First-principles data

compound; space group; system; method; mean atomic volume [Å³/atom]
VPd7; I4/mmm; +1% uniaxial strain along [110]; GGA-PBEsol; 14.3